Pb₃CdS₂Te₂ in Pm, no. 6, Ag(Cd), 1-in-4 replacement
functional: WC
computed maximum gap around the Fermi energy: 0.295 eV
computed HOMO-LUMO gap: 0.000 eV

Cu2Al2SSe3 in C2, Sb substituting for Se (site 2 of 2), 1 in 18
functional: DFT-r2SCAN
lattice parameter along the a axis: 12.23 angstrom
b: 5.538 angstrom
cell length c: 5.542 angstrom
average distance from the impurity site to the 4 nearest atoms: 2.555 angstrom
relative change in volume per atom: 1.188 %

La₂Ni₂Ga intermetallic in Cmmm, no. 65
functional: DFT-r2SCAN
ΔE_f: -0.44 eV per atom

W₃VS₄Te₄ in P3m1, no. 156, As(Te) (site 2 of 4), 1-in-16 replacement
functional: r²SCAN+D3(BJ)
lattice parameter along the a axis: 3.325 angstrom
cell length c: 26.50 angstrom
average distance from the impurity site to the 3 nearest atoms: 2.482 angstrom
relative change in volume per atom: -0.882 %